DFT results

Compound & Symmetry & Case & Functional & Remark & Result \\
\hline
UBN & Cmcm, orthorhombic & - & PBEsol+SOC & - & near-Fermi-level density of states (DOS, window half-width ≈ 0.2 eV) 1.585 states/eV per atom \\
TiNiCu2 & P4/nmm & (100) surface, 9.2 Å film & r²SCAN & - & near-Fermi-level density of states (DOS, window half-width ≈ 0.2 eV) 0.641 states/eV per atom \\
Hg$_2$Zn$_7$CdS$_4$Se$_6$ & Cm, monoclinic & - & PET-OMAD-S (machine-learned potential) & - & polycrystalline transverse sound velocity 2.026 km s⁻¹; Debye temperature derived from elastic moduli 238.5 K \\
Au4InSnSb2 & I4/mmm & (100) surface, 8.5 Å film & MACE-MPA-0 (machine-learned potential) & - & surface energy per unit area 0.3 J/m^2 \\
Ta$_3$W$_4$N$_7$ & P$\bar{6}$m2, hexagonal & - & r²SCAN & - & ΔE$_f$ -0.6 eV atom⁻¹ \\
2H delafossite copper(I) gallium oxide & - & - & r²SCAN & - & lattice parameter a 2.973 Å; unit-cell parameter c 11.46 Å \\
Ti$_2$In$_5$ & P4/mbm, tetragonal & vanadium replacing Ti, sublattice concentration 1/8 & HSE & - & near-Fermi-level density of states (DOS, window half-width ≈ 0.4 eV) 0.452 states/eV per atom \\
Hf$_2$Ru$_6$B & Fm$\bar{3}$m, cubic & C$_\text{B}$, sublattice concentration 1/4 & r²SCAN+D3(BJ)-ATM & - & near-Fermi-level density of states (DOS, window half-width ≈ 0.4 eV) 1.007 states/eV per atom \\
(11$\bar{2}$0)-oriented LaAuAs surface & P3m1, trigonal & film 6.6 angstroms in thickness & GGA-PBEsol & - & mean distance to the closest neighbouring atom 2.752 Å; z$_{max}$ − z$_{min}$ of the slab's atomic positions 4.555 Å; shortest nearest-neighbor distance 2.542 Å \\
GaGeO$_3$ & P$\bar{3}$1m, trigonal & - & MACE-MPA-0 (machine-learned potential) & - & ΔE$_f$ -1.8 eV atom⁻¹ \\
Cu$_6$BiSbSe$_8$ & Amm2, orthorhombic & - & PET-OMAD-S (machine-learned potential) & - & ΔE$_f$ -0.1 eV atom⁻¹ \\
SrMgInAl$_2$ & Imm2, orthorhombic & O$_\text{i}^{0}$, supercell of 25 atoms & HSE & - & near-Fermi-level density of states (DOS, window half-width ≈ 0.4 eV) 0.229 states/eV per atom \\
FeNi$_7$ & I4/mmm, tetragonal & Vac$_\text{Ni}^{0}$ (next to 2 Fe and 10 Ni), supercell of 32 atoms & r²SCAN & - & near-Fermi-level density of states (DOS, window half-width ≈ 0.4 eV) 0.860 states/eV per atom; DOS spin polarization near E$_F$ -67.75 %; cell spin magnetic moment 31.61 Bohr magnetons; largest atomic spin magnetic moment 3.204 Bohr magnetons \\
Mg$_2$Rh$_3$In & P4/mmm, tetragonal & - & r²SCAN & - & ΔE$_f$ -0.5 eV atom⁻¹ \\
(10$\bar{1}$0)-oriented Mg$_4$Rh$_2$Ag$_3$ surface & P$\bar{3}$m1, trigonal & film 7.7 angstroms in thickness & GGA-PBEsol & - & surface energy per unit area 1.5 J/m^2 \\
(101)-oriented La$_3$Zn$_2$ surface & I4/mmm, tetragonal & film 11.0 angstroms in thickness & r²SCAN+SOC & - & near-Fermi-level density of states (DOS, window half-width ≈ 0.2 eV) 1.106 states/eV per atom \\
TiTaW$_2$ & F$\bar{4}$3m, cubic & - & MACE-MPA-0 (machine-learned potential) & - & Hill shear modulus 69.93 GPa; aggregate Young's modulus Y (VRH) 190.3 GPa; elastic stiffness coefficient c$_{11}$ 358.5 GPa; elastic stiffness coefficient c$_{12}$ 163.3 GPa; elastic stiffness coefficient c$_{44}$ 55.80 GPa; ν$_H$ 0.361 \\
WPt5 & R32 & neutral W-on-Pt antisite (next to 9 Pt and 3 W), 24-atom cell & r²SCAN & - & mean outward displacement of first-shell atoms from the defect site -0.021 Å; maximum host-atom displacement Δr$_{max}$ 0.070 Å \\
iron tetraphosphide & - & (110) thin film, thickness of about 9 Å, with substitution of the outermost P by As & HSE & - & ionization potential (IP) 5.5 eV \\
Y$_6$Al$_2$N & Fm$\bar{3}$m, cubic & - & PET-MAD-S 1.6 (machine-learned potential) & - & ΔE$_f$ -0.7 eV atom⁻¹ \\
(010)-oriented Y$_6$CSe$_3$S$_2$ surface & C2/m, monoclinic & film 17.4 angstroms in thickness & BEEF-vdW & - & work function Φ 3.1 eV \\
TiNiAl$_5$ & P4/mmm, tetragonal & - & GGA-PBEsol & - & near-Fermi-level density of states (DOS, window half-width ≈ 0.4 eV) 0.483 states/eV per atom \\
normal spinel magnesium aluminium oxide & - & Ti$_\text{Al}$, sublattice concentration 1/16 & r²SCAN & doubtful & substitution energy 1.2 eV \\
(110)-oriented Ta$_4$Rh$_5$In surface & P4/mmm, tetragonal & film 8.1 angstroms in thickness & WC & - & near-Fermi-level density of states (DOS, window half-width ≈ 0.2 eV) 0.848 states/eV per atom \\
SrRh2Bi2 & P21/m & - & WC & - & near-Fermi-level density of states (DOS, window half-width ≈ 0.2 eV) 0.638 states/eV per atom \\
ordered AlP$_{0.4}$Sb$_{0.6}$ & Imm2, orthorhombic & - & GGA-PBEsol & - & V/N 25 A^3/atom \\
NbIrNi$_4$ & F$\bar{4}$3m, cubic & - & mBEEF & - & near-Fermi-level density of states (DOS, window half-width ≈ 0.4 eV) 0.987 states/eV per atom \\
triclinic double perovskite strontium magnesium molybdenum oxide & - & Cl$_\text{O}$ (site 1 of 3), sublattice concentration 1/24 & r²SCAN & doubtful & cell spin magnetic moment 1 Bohr magnetons \\
CoPt2 & I4/mmm & (100) surface, 4.0 Å film & HSE & - & near-Fermi-level density of states (DOS, window half-width ≈ 0.2 eV) 0.269 states/eV per atom; DOS spin polarization near E$_F$ -5.41 %; largest atomic spin magnetic moment 2.443 Bohr magnetons \\
Mn$_3$Ni$_2$ & P4/mmm, tetragonal & - & HSE & - & near-Fermi-level density of states (DOS, window half-width ≈ 0.2 eV) 0.156 states/eV per atom; DOS spin polarization near E$_F$ 60.52 %; largest atomic spin magnetic moment 4.097 Bohr magnetons \\
Ba$_2$IrCuS$_4$O$_2$ & C2/m, monoclinic & - & N12 & doubtful: it includes the strain energy of another functional's geometry & ΔE$_{mix}$ vs. I4/m Ba$_2$IrCuO$_6$ and I4/m Ba$_2$IrCuS$_6$ 46.82 meV/atom \\
(10$\bar{1}$1)-oriented Ba$_2$Pt$_2$Al surface & R$\bar{3}$m, rhombohedral & film 15.0 angstroms in thickness & HSE & doubtful: the cells may differ in a second way, such as a distortion that only some of them made, so their differences needn't come from the stated change & near-Fermi-level density of states (DOS, window half-width ≈ 0.2 eV) 0.523 states/eV per atom \\